When an O dangling bond (backed by one Si) with added H near the interface of SiO2 on Si(001) (model 4) (7.4 Å into the amorphous SiO2 from interface 1) is calculated with HSE06 (remark: one site in one model; a lower structure may be missing; this method missed its lab check), the passivation reaction energy ΔE<sub>r</sub> (products minus reactants, H<sub>2</sub> molecules as the atom reservoir, E<sub>F</sub> at mid-gap of Si) is -2.72 eV. When Al on Zn's site with added H near the interface of amorphous Al2O3 on amorphous InGaZn4O7 (2.3 Å into the amorphous InGaZn4O7 from interface 1) is calculated with HSE06 (remark: one site in one model; not checked against measurements), the reaction energy for defect passivation using H<sub>2</sub> molecules as source or sink of atoms, Fermi level at the middle of the amorphous InGaZn<sub>4</sub>O<sub>7</sub> band gap (exothermic negative) is -1.49 eV. When oxygen-vacancy–hydrogen complex near the interface of an amorphous Al<sub>2</sub>O<sub>3</sub> film on amorphous InGaZnO<sub>4</sub> (6.6 Å into the amorphous InGaZnO4 from interface 2) is calculated with HISS (remark: one site in one model; a lower structure may be missing; the passivant doesn't stay bonded at the defect; includes a wider rearrangement of the stack; not checked against measurements), the reaction energy for defect passivation using H<sub>2</sub> molecules as source or sink of atoms, Fermi level at the middle of the amorphous InGaZnO<sub>4</sub> band gap (exothermic negative) is -2.22 eV. When an O vacancy with added 2 H near the interface of amorphous SiO<sub>2</sub> on amorphous InGaZnO<sub>4</sub> (model 2) (1.3 Å into the amorphous InGaZnO4 from interface 2) is calculated with HSE06 (remark: one site in one model; a lower structure may be missing; the passivant doesn't stay bonded at the defect; an unsure charge correction; not checked against measurements), the reaction energy for defect passivation using H<sub>2</sub> molecules as source or sink of atoms, Fermi level at the middle of the amorphous InGaZnO<sub>4</sub> band gap (exothermic negative) is -3.26 eV. When hafnium substituting for zinc together with added hydrogen near the amorphous HfO<sub>2</sub>/amorphous InGaZn<sub>4</sub>O<sub>7</sub> interface (2.1 Å into the amorphous InGaZn4O7 from interface 1) is calculated with HSE06 (remark: one site in one model; not checked against measurements), the reaction energy for defect passivation using H<sub>2</sub> molecules as source or sink of atoms, Fermi level at the middle of the amorphous InGaZn<sub>4</sub>O<sub>7</sub> band gap (exothermic negative) is -1.92 eV. We ran r2SCAN on oxygen-vacancy–hydrogen complex near the interface of an amorphous HfO<sub>2</sub> film on amorphous In<sub>2</sub>O<sub>3</sub> (0.0 Å into the amorphous HfO2 from interface 1) (remark: one site in one model; a lower structure may be missing; the passivant doesn't stay bonded at the defect; includes a wider rearrangement of the stack; its depth differs with its charge; not checked against measurements) and found that its reaction energy for defect passivation using H<sub>2</sub> molecules as source or sink of atoms, Fermi level at the middle of the amorphous In<sub>2</sub>O<sub>3</sub> band gap (exothermic negative) is -1.90 eV. We ran HSE06 on a complex of added hydrogen and a trivalent silicon center (back-bonded to three C) near the interface in SiO<sub>2</sub>-covered 4H-SiC(1-100) (0.4 Å into the 4H-SiC from interface 2) (remark: one site in one model; a lower structure may be missing; this method missed its lab check) and found that its energy change on passivation with the atomic chemical potential set by H<sub>2</sub> molecules and the Fermi level at the center of the 4H-SiC bandgap (negative if energy is released) is -0.67 eV. We ran HISS on V_O + 2 H near the a-Al<sub>2</sub>O<sub>3</sub>/a-InGa<sub>3</sub>Zn<sub>2</sub>O<sub>8</sub> interface (1.2 Å into the amorphous Al2O3 from interface 1) (remark: one site in one model; a nearby site is lower; a lower state of another sort isn't counted; includes a wider rearrangement of the stack; a lower structure may be missing; the passivant doesn't stay bonded at the defect; its depth differs with its charge; not checked against measurements) and found that its reaction energy for defect passivation using H<sub>2</sub> molecules as source or sink of atoms, Fermi level at the middle of the amorphous InGa<sub>3</sub>Zn<sub>2</sub>O<sub>8</sub> band gap (exothermic negative) is -3.17 eV. When oxygen-vacancy–hydrogen complex near the interface of an amorphous Al<sub>2</sub>O<sub>3</sub> film on amorphous In<sub>3</sub>GaZn<sub>2</sub>O<sub>8</sub> (2.6 Å into the amorphous In3GaZn2O8 from interface 1) is calculated with HISS (remark: one site in one model; the defect moves or rebonds away from this site; a lower structure may be missing; the passivant doesn't stay bonded at the defect; includes a wider rearrangement of the stack; its depth differs with its charge; not checked against measurements), the reaction energy for defect passivation using H<sub>2</sub> molecules as source or sink of atoms, Fermi level at the middle of the amorphous In<sub>3</sub>GaZn<sub>2</sub>O<sub>8</sub> band gap (exothermic negative) is -2.57 eV. We ran HISS on Si on In's site with added H near the interface of amorphous HfO2 on amorphous In3GaZn2O8 (3.3 Å into the amorphous In3GaZn2O8 from interface 1) (remark: one site in one model; not checked against measurements) and found that its reaction energy for defect passivation using H<sub>2</sub> molecules as source or sink of atoms, Fermi level at the middle of the amorphous In<sub>3</sub>GaZn<sub>2</sub>O<sub>8</sub> band gap (exothermic negative) is -1.76 eV. When an O dangling bond (backed by one Hf) with added H near the interface of amorphous HfO2 on monolayer WSe2 (1.3 Å into the amorphous HfO2 from interface 1) is calculated with HSE06+D3(BJ) (remark: one site in one model; a lower structure may be missing; not checked against measurements), the passivation reaction energy (negative if exothermic) exchanging atoms with H2 molecules (Fermi level at mid-gap of monolayer WSe2) is -2.23 eV. When a Ga vacancy containing 3 extra H near the interface of an amorphous HfO<sub>2</sub> film on amorphous InGa<sub>3</sub>Zn<sub>2</sub>O<sub>8</sub> (3.0 Å into the amorphous InGa3Zn2O8 from interface 1) is calculated with HISS (remark: one site in one model; includes a wider rearrangement of the stack; not checked against measurements), the reaction energy for defect passivation using H<sub>2</sub> molecules as source or sink of atoms, Fermi level at the middle of the amorphous InGa<sub>3</sub>Zn<sub>2</sub>O<sub>8</sub> band gap (exothermic negative) is -6.25 eV. We ran HSE06 on an N dangling bond (backed by three Ga) with added H near the interface of Al2SiO5 on GaN(0001) (1.2 Å into the GaN from interface 2, the N face, (000-1), of GaN against Al2SiO5) (remark: one site in one model; a lower structure may be missing; not checked against measurements) and found that its passivation energy ΔE<sub>pass</sub> w.r.t. molecular H<sub>2</sub> at E<sub>F</sub> − E<sub>VBM</sub> = E<sub>g</sub>/2 in GaN (< 0 if exothermic) is -2.59 eV. When a regular Si-Si bond with added H near the interface of Si4O5N2 on Si(001) (1.0 Å into the Si from interface 1) is calculated with HSE06 (remark: one site in one model; the passivant doesn't stay bonded at the defect; not checked against measurements), the passivation reaction energy ΔE<sub>r</sub> (products minus reactants, H<sub>2</sub> molecules as the atom reservoir, E<sub>F</sub> at mid-gap of Si) is 0.30 eV. When a Ga dangling bond (backed by three N) with added H near the interface of SiO2 on GaN(1-100) (0.6 Å into the GaN from interface 1) is calculated with HSE06 (remark: one site in one model; a lower structure may be missing; the passivant doesn't stay bonded at the defect; the defect moves or rebonds away from this site; not checked against measurements), the passivation energy ΔE<sub>pass</sub> w.r.t. molecular H<sub>2</sub> at E<sub>F</sub> − E<sub>VBM</sub> = E<sub>g</sub>/2 in GaN (< 0 if exothermic) is -0.23 eV. We ran r2SCAN on an O vacancy with added H near the interface of amorphous Al2O3 on β-Ga2O3(-201) (1.1 Å into the β-Ga2O3 from interface 1) (remark: one site in one model; not checked against measurements) and found that its passivation reaction energy (negative if exothermic) exchanging atoms with H2 molecules (Fermi level at mid-gap of β-Ga2O3) is -0.89 eV. We ran HSE06 on W on In's site with added H near the interface of amorphous Al2O3 on bixbyite In2O3(001) (0.9 Å into the bixbyite In2O3 from interface 1) (remark: one site in one model; the passivant doesn't stay bonded at the defect; its depth differs with its charge; not checked against measurements) and found that its passivation energy E<sub>pass</sub> relative to H<sub>2</sub> molecules at E<sub>F</sub> = E<sub>VBM</sub> + E<sub>g</sub>/2 of bixbyite In<sub>2</sub>O<sub>3</sub> (< 0 if exothermic) is -1.68 eV. When a Si dangling bond (backed by three Si, a centre of the Pb family) with added H near the interface of SiO<sub>2</sub> on strained Si<sub>0.75</sub>Ge<sub>0.25</sub>(110), lattice-matched in-plane to Si (0.8 Å into the Si0.75Ge0.25 from interface 2) is calculated with HISS (remark: one site in one model; a lower structure may be missing; the same calculation in HSE06 missed its lab check), the passivation energy ΔE<sub>pass</sub> w.r.t. molecular H<sub>2</sub> at E<sub>F</sub> − E<sub>VBM</sub> = E<sub>g</sub>/2 in Si<sub>0.75</sub>Ge<sub>0.25</sub> (< 0 if exothermic) is -1.16 eV.